PBE0-D3(BJ) predicts that the gas-phase reaction RhCp(chd) → Rh(chd) + Cp (chd: 1,3-cyclohexadiene) has a closest Rh···C distance to the leaving ligand in the undissociated reactant of 2.205 angstrom, a r$_{max}$(Rh–C), leaving ligand, reactant of 2.275 angstrom, a summed Wiberg-Mayer bond order to the departing ligand of 1.14, a sum of Bader atomic charges over the leaving ligand in the reactant of -0.26 e and a vertical electronic dissociation energy (unrelaxed fragments) of 489 kJ/mol.
r²SCAN + harmonic transition-state theory predicts that O$_{\mathrm{i}}$ migration in tetragonal Ru$_{2}$Al$_{3}$ (No. 139) (along the fastest axis, parallel to the (001) plane, H$_{2}$O and H$_{2}$ partial pressures of 1 bar each, dilute-solution approximation, compound formation neglected) (remark: not checked against measurements) has a log₁₀ of the permeability Φ (atoms m⁻¹ s⁻¹) at 100 °C of 0.5, a log₁₀ of the permeability Φ (atoms m⁻¹ s⁻¹) at 400 °C of 9.4 and a log₁₀ of the permeability Φ (atoms m⁻¹ s⁻¹) at 800 °C of 13.6.
transition-state theory on rev-vdW-DF2//r²SCAN+rVV10 predicts that dicarbonyl(cyclopentadienyl)cobalt adsorbed on a full inhibitor layer of bis(dimethylamino)dimethylsilane (bound by SiMe2(NMe2)2 → SiC6H17N2* + ½ H2; 1.9 per nm²), less one molecule per cell, on bare Ru(0001) (1.57 nm² cell) (remark: not checked against measurements; with estimated vibrations) has an Arrhenius activation energy E$_{a}$,des for desorption of the intact molecule, T = 250 °C of 2.96 eV, a log10 of the molecular desorption rate constant in s⁻¹ at 150 °C of -16.6, a log10 of the molecular desorption rate constant in s⁻¹ at 250 °C of -9.9 and a log10 of the molecular desorption rate constant in s⁻¹ at 350 °C of -5.3.
transition-state theory on optB88-vdW//r²SCAN+rVV10 gives tricarbonyl(cycloheptatriene)molybdenum adsorbed on pristine W(110) (1.13 nm² of surface per supercell) (remark: not checked against measurements; the adsorbed molecule has a nearly broken bond) an Arrhenius activation energy E$_{a}$,des for desorption of the intact molecule, T = 250 °C of 5.44 eV, a log10 of the molecular desorption rate constant in s⁻¹ at 150 °C of -43.4, a log10 of the molecular desorption rate constant in s⁻¹ at 250 °C of -31.0, a log10 of the molecular desorption rate constant in s⁻¹ at 350 °C of -22.6 and a log10 of the molecular desorption rate constant in s⁻¹ at 450 °C of -16.6.
HSE06 (relaxed in HSE06) predicts that a-In-Ga-O (In:Ga = 1:2) containing an O_i defect (at a site where it rests at charge 0 as a peroxide ion, with O bonded to Ga at 1.90 Å, Ga at 1.97 Å, and O bonded to In at 2.15 Å, In at 2.26 Å) (remark: a learned potential made the glass; not checked against measurements, and a related check on crystals missed; one site in one model) has a (-/0) level's depth below the conduction band minimum of 0.97 eV, a (2-/-) level's depth below the conduction band minimum of 1.61 eV, a (2-/0) level relative to the valence band maximum of 1.72 eV, a (-/0) level relative to the valence band maximum of 2.04 eV and a (2-/-) level relative to the valence band maximum of 1.39 eV.
DFT-PBEsol gives rutile TiO2 with 1 Ba for Ti and 2 interstitial H in 16 formula units (lowest arrangement found, stress-free, space group P1, the ideal rutile cell's axes a ≤ b) (remark: the same calculation in PBEsol on the r2SCAN+rVV10 structure missed its lab check; the rutile cell is partly reconstructed; the rutile cell can't hold a distortion that may lower it) an optical relative permittivity parallel to a of 6.35, a high-frequency dielectric constant along b of 6.40 and a cc component of the high-frequency dielectric tensor ε$_{∞}$ of 7.39.
DFT (r2SCAN) gives interstitial Cl at the Frank partial of interstitial type in Si (Fd-3m) (Burgers vector 1/3⟨111⟩, line along ⟨110⟩, fault plane (111), core structure: 5/7 ring, with every atom fourfold, one defect per 15.4 Å of line) a distance between Cl and its closest neighboring atom at the core, charge +1 of 2.18 angstrom, a q_Löwdin(Cl) at the dislocation core, defect charge q = +1 of -0.07 e, a lowest-energy site to core center distance (q = +1) of 2.6 angstrom and an excess Voronoi volume of its most stable site in the clean dislocation core, for charge state +1 of 3.8 %.
LAK on r²SCAN geometries gives a Zn atom (bonded to 4 O; 3.35 Å from the defect) at interstitial H (charge -1; as a hydroxyl; nearest metals Ga at 2.4 Å, In at 2.4 Å, In at 2.7 Å, Ga at 2.9 Å and In at 2.9 Å) in amorphous In-Ga-Zn-O (In:Ga:Zn = 5:1:3) (remark: such values missed their lab check; a learned potential made the glass; the structure isn't a minimum in HSE06; metals trap two of the electrons, and in HSE06 such forms are almost never as stable as charge +1; includes a lasting rearrangement of the glass) a zinc-67 quadrupolar coupling C_Q of 13.0 MHz.
r²SCAN + harmonic transition-state theory gives a Si dangling bond (backed by three Si, a centre of the Pb family) near the interface of SiO2 on Si(110) (0.9 Å into the Si from interface 1, total charge 0, reaction: Si• + H2O → Si-OH + H) (remark: one path at one site in one model; the bonds that change differ from those named; the released atom ends up bonded, not free; only H's modes are counted; no tunnelling; not checked against measurements) a reverse H/D kinetic isotope effect at 125 °C of 2.6 and a reverse H/D kinetic isotope effect at 400 °C of 1.9.
DFT (r2SCAN) gives La on Hf's site next to a vacancy of O in monoclinic HfO2 (P21/c) (charge +1, on the O site with 3 Hf at 2.04 to 2.14 Å, atom: Hf with 6 O at 2.02 to 2.15 Å, 2.3 Å from the defect) a ground-state Bader charge of Hf of 2.60 e and a Hf Bader charge variation ΔQ with respect to the perfect lattice of -0.05 e.
r²SCAN+rVV10 gives a neutral C atom on Si's site in clean Si(001)-2×1 (2.36 nm² cell) (remark: this method missed its lab check) an energy of the atom in the outermost layer relative to the ninth layer of -0.85 eV, a second-layer (first subsurface layer) segregation energy, referenced to the ninth layer, negative if favourable of -0.19 eV, a segregation energy from the ninth to the third atomic layer (between the dimer rows), negative if favourable of 0.44 eV, a ΔE$_{seg}$ (L9 → L3, sub-dimer-row site), <0 favourable of -0.70 eV, a layer-9-to-layer-4 segregation energy, inter-row position, negative values favour segregation of 0.32 eV and a ΔE$_{seg}$ (L9 → L4, sub-dimer-row site), <0 favourable of -0.66 eV.
r²SCAN-D4//ωB97X-D3(BJ) gives the formation of the MoI$_{2}$⁺/I⁻ ion pair in electron collisions with free MoI$_{3}$ molecules (remark: not checked against measurements) a 0 K thermochemical limit for the reaction of 7.65 eV.